DFT results

r2SCAN predicts that Ga7Ge2 (gallium germanide) (P-31m, no. 162) has a density of 6.37 g/cc, a formation energy with respect to competing phases of 239 meV per atom, a crystal binding energy relative to isolated atoms of 2.83 eV/atom and an electronic density of states at the Fermi level N(EF) of 0.38 per eV per atom.
r2SCAN gives the V-Mo compound V6Mo (R-3, no. 148) a density of 7.02 g/cc, a formation energy with respect to competing phases of 16 meV per atom, a crystal binding energy relative to isolated atoms of 4.85 eV/atom and an electronic density of states at the Fermi level N(EF) of 1.34 per eV per atom.
r2SCAN+U+rVV10 gives Rb3Mn2Cl7 (rubidium manganese chloride) (I4/mmm, no. 139) a density of 3.10 g/cc and a formation energy with respect to competing phases of -1 meV per atom. Experiment gives Rb3Mn2Cl7 (I4/mmm) a density of 3.06 g/cm³ (Sr3Ti2O7 type, X-ray density).
optB86b-vdW gives Pt3Sb2 (platinum antimonide) (Ibam, no. 72) a density of 14.20 g/cc, a formation energy with respect to competing phases of -6 meV per atom and an electronic density of states at the Fermi level N(EF) of 0.28 per eV per atom.
r2SCAN+U predicts that Mg2W3O8 (magnesium tungsten oxide) (P63mc, no. 186) has a density of 8.40 g/cc and a formation energy with respect to competing phases of 81 meV per atom.
r2SCAN predicts that the Mn-Pt compound MnPt (P4/mmm, no. 123) has a density of 14.13 g/cc, a formation energy with respect to competing phases of -172 meV per atom, a crystal binding energy relative to isolated atoms of 5.21 eV/atom and an electronic density of states at the Fermi level N(EF) of 0.09 per eV per atom.
r2SCAN predicts that La2SiN3 (C2/m) has a density of 5.63 g/cc, a formation energy with respect to competing phases of 257 meV per atom and a crystal binding energy relative to isolated atoms of 5.77 eV/atom.
r2SCAN+rVV10 gives BaTiN2 (barium titanium nitride) (P4/nmm, no. 129) a density of 5.60 g/cc, a formation energy with respect to competing phases of -117 meV per atom and a crystal binding energy relative to isolated atoms of 5.77 eV/atom.